DFT results

[HSE06] PtNiO2, (11-20)-oriented film, ~7 Å thick, indexed on the ordered crystal's axes, outermost Ni replaced by Co: net moment = 0.35 μB per atom
[LDA] TaOI2 (space group C2/m), sheet, 1 layer (remark: doubtful): hole mass (harmonic mean over directions) = 1.418 m_e
[PBEsol] TlAgSnFCl5 (space group Imm2, #44): density = 4.071 g/cm³, mean distance to the nearest neighbour = 2.428 Å, lattice constant a = 7.010 Å, lattice constant b = 7.310 Å, lattice constant c = 9.984 Å, mean distance from Tl to its 12 nearest neighbours = 3.508 Å
[HISS] PbSbO2I (space group Cmcm, #63): mean electron mass = 0.33 electron masses
[MACE-MPA-0 (machine-learned potential)] Pb7SSe4Te2 (space group C2/m, #12), neutral Li in an interstitial position (Li_{i}), supercell size: 42 atoms, reference: pure elements: defect formation energy = -0.91 eV
[MACE-MPA-0 (machine-learned potential)] ordered Mg0.25Cd0.25Zn0.5O (100) (space group I-4m2, #119), 8.8 Å thick: surface energy = 0.48 J/m²
[HSEsol] Rb2RuCl5Br (100) (space group I4mm, #107), 10.6 Å thick: largest spin moment on one atom = 1.547 μB
[PBEsol] Y3RuGa3Ge2 (10-10) (space group P-62m, #189), 11.9 Å thick: work function = 3.22 eV
[PBEsol] YPtSn (space group P-62m), (10-10) surface, 19.3 Å film: surface energy = 1.45 J/m²
[EAM (force field)] Fe2Pt3Ni (space group P4/mmm, #123): lowest optical phonon at the zone centre (negative if imaginary) = 63.75 cm⁻¹
[PET-OMat-S (machine-learned potential)] HfVZrCrN4 (space group Pmm2) (remark: doubtful: the cell and its end members may not have kept one structure): energy of mixing from Hf2ZrCrN4 and V2ZrCrN4 in the Pmmm structure = -21.47 meV/atom
[mBEEF] Ti2FePt2CuAl2 (space group P-4m2, #115), neutral Cu-on-Fe antisite defect (CuFe), supercell size: 32 atoms, reference: pure elements (remark: doubtful: it includes the strain energy of another functional's geometry): defect formation energy = 0.25 eV
[PBEsol] LaFe2Si, (11-20)-oriented film, ~8 Å thick, indexed on the ordered crystal's axes, outermost Fe replaced by Mn: work function = 3.75 eV
[r2SCAN] Pb2FeNbO6 (space group Fm-3m): largest spin moment on one atom = 4.137 μB [expt.: PbFe0.5Nb0.5O3 (alloy, rhombohedral perovskite, R3): ordered moment = 2.55 μB (polycrystal, for Fe, 4.2 K, neutron diffraction)]
[PET-MAD-S 1.6 (machine-learned potential)] BaTeS3 (space group Pnma, #62): energy of formation = -1.13 eV per atom
[WC] Cs2InBr3Cl2 (space group Cm, #8) (remark: doubtful: it includes the strain energy of another functional's geometry): energy of formation = -1.55 eV per atom
[SevenNet-0 (machine-learned potential)] AgIn8 (100) (space group I4/mmm, #139), 9.8 Å thick: surface energy = 0.26 J/m²
[HSE06] Y2Cr2CSi2 (space group C2/m), (100) surface, 4.3 Å film (remark: doubtful: it includes the strain energy of another functional's geometry): surface energy = 1.41 J/m²
[r2SCAN] GaAl5P5As (space group P3m1, #156), neutral P-on-As antisite defect (PAs), 48 atoms per supercell: calculated widest gap near the Fermi level = 1.679 eV, calculated gap between filled and empty levels = 1.679 eV
[LDA] AgCu2I4 (space group I-4), neutral Ag vacancy, 35-atom cell: density of states within about 0.4 eV of the Fermi level = 0.865 states/eV per atom
[optB88-vdW] SrIrSi (space group P4/nmm, #129), neutral vacancy on the Sr sublattice (VSr), 24 atoms per supercell: density of states within about 0.4 eV of the Fermi level = 0.499 states/eV per atom
[GAM] AgSn (100) (space group I4/m, #87), 15.9 Å thick: work function = 4.02 eV
[r2SCAN] NiSn (11-20) (space group P63/mmc, #194), 13.7 Å thick: surface energy = 1.36 J/m²
[PET-MAD-S 1.6 (machine-learned potential)] RhPtPd4 (space group C2/m, #12): bulk modulus = 195 GPa